First-principles data

r²SCAN predicts that an O atom (neighbours Zn at 1.94 Å (which has 3 O), Zn at 1.98 Å (4 O), Zn at 2.01 Å (3 O), Zn at 2.04 Å (5 O); 2.34 Å from the defect) at an O vacancy (charge +1; the missing O was bonded to 1 In, 1 Ga and 2 Zn; nearest metals Zn at 1.6 Å, Ga at 1.9 Å, Zn at 2.3 Å, In at 3.0 Å and Ga at 3.2 Å) in amorphous InGaZnO4 (remark: not checked against measurements; a learned potential made the glass; the structure isn't a minimum in HSE06; this form is never the stable one in HSE06) has an isotropic ¹⁷O hyperfine coupling of -72.3 MHz, a principal ¹⁷O hyperfine value (smallest in size) of -63.5 MHz, a principal ¹⁷O hyperfine value (middle in size) of -63.9 MHz and a principal ¹⁷O hyperfine value (largest in size) of -89.5 MHz.
HSE06 on r2SCAN geometries predicts that an O atom (neighbours Ga at 1.89 Å (which has 4 O), Zn at 1.95 Å (4 O), Zn at 1.99 Å (4 O); 2.45 Å from the defect) with the most spin in its sphere at interstitial H (charge 0; as H on metal; nearest metals Zn at 1.6 Å, Ga at 2.6 Å, Zn at 3.2 Å, Ga at 3.4 Å and In at 3.4 Å) in amorphous In-Ga-Zn oxide (In:Ga:Zn = 1:2:1) (remark: a learned potential made the glass; the structure isn't a minimum in HSE06; this form is never the stable one in HSE06) has an isotropic ¹⁷O hyperfine coupling of -58.0 MHz, a principal ¹⁷O hyperfine value (smallest in size) of -12.0 MHz, a principal ¹⁷O hyperfine value (middle in size) of -12.0 MHz and a principal ¹⁷O hyperfine value (largest in size) of -152 MHz.